crystal & case & functional & remark & zero-point-corrected log10 of the reverse reaction rate in s⁻¹ at 125 °C & zero-point-corrected log10 of the reverse reaction rate in s⁻¹ at 400 °C \\
\hline
Si dangling bond with two Si and one O back bonds near the Si(001)/HfO2 interface & 0.4 Å into the Si from interface 1, the upper (001) face of Si against HfO2, total charge 0, reaction: Si• + HF → Si-F + H & HSE06 + transition-state theory with a kT/h prefactor & one path at one site in one model; the released atom ends up bonded, not free; an end point may not be fully relaxed; more than one step, with one saddle converged; not checked against measurements & -3.7 & 3.3 \\
an As dangling bond (backed by two Ga and one Al) near the interface of Al2O3 on As-terminated GaAs(001) & 1.0 Å into the GaAs from interface 2, the lower As-terminated (001) face of GaAs against Al2O3, total charge 0, reaction: As-H → bare As + H in a nearby bond & HSE06 + transition-state theory with a kT/h prefactor & one path at one site in one model; the bonds that change differ from those named; the products have a lower arrangement; not checked against measurements & 7.4 & 9.9 \\
Si2N2O/Si(001) & Si dangling bond (backed by three Si, a centre of the Pb family) near the interface, 0.8 Å into the Si from interface 1, total charge 0, reaction: Si• + HF → Si-F + H & r²SCAN + transition-state theory with a kT/h prefactor & one path at one site in one model; the released atom ends up bonded, not free; an end point may not be fully relaxed; not checked against measurements & -9.1 & 0.1 \\
near-interface N dangling bond back-bonded to two Si for Si3N4 on polar GaN faces & 5.5 Å into the amorphous Si3N4 from interface 1, the Ga face, (0001), of GaN against Si3N4, total charge 0, reaction: N• + H2 → N-H + H & r²SCAN+rVV10 + transition-state theory with a kT/h prefactor & one path at one site in one model; the released atom ends up bonded, not free; not checked against measurements & 0.1 & 5.6 \\
near-interface N dangling bond with mixed back bonds (two Ga, one Al) for SiO2 on polar-oriented Al0.25Ga0.75N & 0.8 Å into the Al0.25Ga0.75N from interface 2, the N face, (000-1), of Al0.25Ga0.75N against SiO2, total charge 0, reaction: N• + H2 → N-H + H & r²SCAN+rVV10 + transition-state theory with a kT/h prefactor & one path at one site in one model; not checked against measurements & 4.5 & 8.2 \\
O-vacancy defect near the interface of an amorphous SiO2 film on amorphous InGaZnO4 & 0.8 Å into the amorphous InGaZnO4 from interface 1, total charge +2, reaction: among the atoms of H in the O vacancy + H on a nearby anion, a step that breaks In-O, Zn-O, Zn-O, O-H and Si-H and forms Ga-O, In-O, Zn-O, O-H and Si-H & HSE06 + transition-state theory with a kT/h prefactor & one path at one site in one model; a more direct path may be much lower; an end point may not be fully relaxed; may include a change elsewhere in the stack; more than one step, with one saddle converged; not checked against measurements & 1.0 & 6.1 \\
O-vacancy defect near the interface of an amorphous Al2O3 film on amorphous In3GaZn2O8 & 2.2 Å into the amorphous Al2O3 from interface 1, total charge +2, reaction: H in the O vacancy + H on a nearby anion → the vacancy + H2 & HSE06 + transition-state theory with a kT/h prefactor & one path at one site in one model; not checked against measurements & 10.7 & 11.8 \\
an O vacancy near the interface of amorphous Al2O3 on amorphous InGaZn4O7 & 2.6 Å into the amorphous InGaZn4O7 from interface 2, total charge +2, reaction: H in the O vacancy + H on a nearby anion → the vacancy + H2 & HISS + transition-state theory with a kT/h prefactor & one path at one site in one model; not checked against measurements & 7.5 & 9.9 \\
O-vacancy defect near the interface of an amorphous HfO2 film on amorphous In2O3 & 0.5 Å into the amorphous In2O3 from interface 2, total charge +1, reaction: H in the O vacancy → the vacancy + H on a nearby anion & HSE06 + transition-state theory with a kT/h prefactor & one path at one site in one model; an end point may not be fully relaxed; may include a change elsewhere in the stack; the products have a lower arrangement; not checked against measurements & 6.0 & 9.0 \\
a regular In-O bond near the interface of amorphous Al2O3 on amorphous InGaZnO4 & 3.3 Å into the amorphous InGaZnO4 from interface 2, total charge 0, reaction: In-O + HF → In-F + H-O & r²SCAN + transition-state theory with a kT/h prefactor & one path at one site in one model; more than one step, with one saddle converged; not checked against measurements & 3.7 & 7.7 \\
a Si dangling bond (backed by two N and one O) near the interface of Si4O5N2 on Si(001) & 1.9 Å into the amorphous Si4O5N2 from interface 1, total charge 0, reaction: Si• + H2O → Si-OH + H & HISS + transition-state theory with a kT/h prefactor & one path at one site in one model; an end point may not be fully relaxed; more than one step, with one saddle converged; not checked against measurements & 1.3 & 6.3 \\
Ga dangling bond with two Sb and one O back-bond near the Al2O3/Ga-terminated GaSb(001) interface & 0.2 Å into the GaSb from interface 1, the upper cation-terminated (001) face of GaSb against Al2O3, total charge 0, reaction: Ga• + H2 → Ga-H + H & LC-ωPBE + transition-state theory with a kT/h prefactor & one path at one site in one model; the released atom ends up bonded, not free; the products have a lower arrangement; not checked against measurements & -7.1 & 1.3 \\
V_O defect in the interface region of GeO2 on Ge(001) & 0.6 Å into the amorphous GeO2 from interface 1, total charge +1, reaction: among the atoms of Ge-H-Ge, a step that breaks Ge-H and forms Ge-Ge and O-H & r²SCAN + transition-state theory with a kT/h prefactor & one path at one site in one model; a more direct path may be much lower; may include a change elsewhere in the stack; more than one step, with one saddle converged; the products have a lower arrangement; not checked against measurements & 2.5 & 7.0 \\
O-vacancy defect near the interface of an amorphous ZrO2 film on amorphous SiO2 & 0.3 Å into the amorphous ZrO2 from interface 1, total charge 0, reaction: the O vacancy + H2 → 2 H on its cations & r²SCAN + transition-state theory with a kT/h prefactor & one path at one site in one model; the H2 is bound to the site; may include a change elsewhere in the stack; not checked against measurements & -2.4 & 4.1 \\
silicon dangling bond with back bonds to two oxygen atoms and one silicon atom near the interface of SiO2 with Si0.75Ge0.25(110) strained to match the silicon lattice & 1.4 Å into the amorphous SiO2 from interface 1, total charge 0, reaction: Si-H + HF → Si-F + H2 & RPBE + transition-state theory with a kT/h prefactor & one path at one site in one model; the products have a lower arrangement; not checked against measurements & -9.8 & -0.3 \\
an N dangling bond (backed by two Si) near the interface of nitrided SiO2 on Si(110) & 0.3 Å into the amorphous SiO2 from interface 2, total charge +1, reaction: N-H + H in a bond of the channel → bare N + H2 & HSE06 + transition-state theory with a kT/h prefactor & one path at one site in one model; the atom ends bonded to another, not bare; a route with other bond changes is lower; not checked against measurements & -10.0 & -0.4 \\